Formula & Space group & Functional & Result \\
\hline
C$_{24}$H$_{26}$N$_{8}$ & P$\bar{1}$ & r2SCAN+rVV10 shifted to the HSE06 gap & refractive index for 589 nm light polarised at an angle of 32° to the b-axis 1.54; refractive index (589 nm, 32° from c) 1.89; index of refraction at 34° to the a-axis for a wavelength of 589 nm 2.04 \\
Sr$_{3}$Hf$_{2}$ZrAs$_{6}$ & C2/m & r²SCAN & modulus of elasticity in shear 49.6 GPa; modulus of elasticity 122 GPa; Poisson's ratio (μ) 0.23; mass density 6.49 g/cm³; bulk modulus (K) 73.7 GPa; universal anisotropy index A^U 0.73 \\